Compound; Space group; Theory; Result
MgO; Ibam; r²SCAN; "hole mass (along c) 0.58 m_e; hole mass (along b) 2.0 m_e; hole mass (along a) 2.5 m_e"
SrCuMg(PO4)2; P-1; r²SCAN; hole mass (along a) 2.7 m_e
SrZnSbBr; R-3m; r2SCAN+rVV10; hole mass (in the ab plane) 0.40 m_e
CeHf7O16; P1; r²SCAN; "hole mass (at 3° from the normal to the ab plane) 1.4 m_e; hole mass (at 15° from b) 3.7 m_e; hole mass (at 15° from a) 6.9 m_e"
Mg2SnF6; P-31m; r²SCAN; "hole mass (in the ab plane) 1.6 m_e; hole mass (along c) 1.1 m_e"
Cs2PdI2Br4; I4/mmm; r2SCAN+rVV10; "hole mass (in the ab plane) 1.2 m_e; hole mass (along c) 1.1 m_e"
RbTlFe2Br8; P-1; r2SCAN+U+rVV10; "hole mass (at 7° from [11−1]) 2.6 m_e; hole mass (at 17° from [1−10]) 3.3 m_e; hole mass (at 22° from [111]) 18 m_e"
potassium calcium triiodide; Cmcm; r2SCAN+rVV10; "hole mass (along c) 1.5 m_e; hole mass (along b) 1.7 m_e; hole mass (along a) 1.9 m_e"
Cu4GeS4; P21/c; r²SCAN; "hole mass (along [10−1]) 0.52 m_e; hole mass (along b) 1.7 m_e; hole mass (along [101]) 2.0 m_e"
SrCaAl4O8; Imm2; r²SCAN; "hole mass (along c) 2.4 m_e; hole mass (along b) 7.5 m_e; hole mass (along a) 11 m_e"
CsFeTi2O6; C2/c; r2SCAN+U; "hole mass (along b) 9.7 m_e; hole mass (at 6° from a) 13 m_e; hole mass (at 6° from the normal to the ab plane) 31 m_e"
Li4NiPtO6; C2; r2SCAN+U; "hole mass (at 2° from c) 2.9 m_e; hole mass (along b) 3.0 m_e; hole mass (at 2° from the normal to the bc plane) 4.1 m_e"
β-calcium pentafluoroaluminate; -; r²SCAN; "hole mass (at 4° from the normal to the bc plane) 6.5 m_e; hole mass (along b) 28 m_e; hole mass (at 4° from c) 50 m_e"
Tb7FeI12; R-3; r2SCAN+rVV10; "hole mass (in the ab plane) 1.9 m_e; hole mass (along c) 1.5 m_e"
RbBiSeS; R3m; r2SCAN+rVV10; "hole mass (in the ab plane) 1.2 m_e; hole mass (along c) 6.5 m_e"
CsZn2InCl8; R-3; r2SCAN+rVV10; hole mass (in the ab plane) 4.8 m_e
AgBi2SbS6; R3; r2SCAN+rVV10; "hole mass (in the ab plane) 0.84 m_e; hole mass (along c) 1.9 m_e"
KNa2SbSe4; I-42m; r2SCAN+rVV10; "hole mass (in the ab plane) 2.1 m_e; hole mass (along c) 1.4 m_e"
Ra3CaAm2O9; P-3m1; r²SCAN; "hole mass (in the ab plane) 3.3 m_e; hole mass (along c) 31 m_e"
CuCd2GaSe4; I-42m; r2SCAN+rVV10; "hole mass (in the ab plane) 1.2 m_e; hole mass (along c) 0.96 m_e"
NaPtPaSe3; Cmcm; r²SCAN; "hole mass (along a) 0.51 m_e; hole mass (along c) 3.5 m_e"
K2LiTaO4; I-4; r²SCAN; hole mass (in the ab plane) 9.3 m_e
C10H17ON; P1; r2SCAN+rVV10; "hole mass (at 8° from a) 5.6 m_e; hole mass (at 13° from [011]) 21 m_e"
C8H7NdO9; P-1; r2SCAN+rVV10; "hole mass (at 6° from the normal to the bc plane) 1.4 m_e; hole mass (at 6° from b) 6.2 m_e; hole mass (at 3° from the normal to the ab plane) 50 m_e"
Li2AgPdF6; P1; r²SCAN; "hole mass (at 21° from [1−1−1]) 2.5 m_e; hole mass (at 10° from [111]) 6.9 m_e; hole mass (at 6° from [01−1]) 7.9 m_e"
BaGdCuFeO5; P4mm; r2SCAN+U; hole mass (in the ab plane) 0.40 m_e
Ca3MgBr2Cl6; C2/m; r2SCAN+rVV10; "hole mass (at 31° from [101]) 2.0 m_e; hole mass (at 11° from [10−1]) 3.9 m_e; hole mass (along b) 7.7 m_e"
Ac2SnBr8; C2/m; r2SCAN+rVV10; "hole mass (along b) 3.5 m_e; hole mass (at 20° from [101]) 9.7 m_e"
Li5Ni4MnO10; P-1; r2SCAN+U; "hole mass (at 8° from a) 1.3 m_e; hole mass (at 4° from [1−1−1]) 11 m_e; hole mass (at 26° from the normal to the ac plane) 15 m_e"
Sr2AlSiP; P21/m; r2SCAN+rVV10; "hole mass (along b) 0.13 m_e; hole mass (at 8° from c) 0.85 m_e; hole mass (at 8° from the normal to the bc plane) 2.1 m_e"
Ba2Zr3O8; C2/m; r²SCAN; "hole mass (at 26° from the normal to the bc plane) 2.3 m_e; hole mass (along b) 3.0 m_e; hole mass (at 26° from c) 11 m_e"
Li4Tb3SbS8; R-3m; r²SCAN; "hole mass (in the ab plane) 0.53 m_e; hole mass (along c) 1.0 m_e"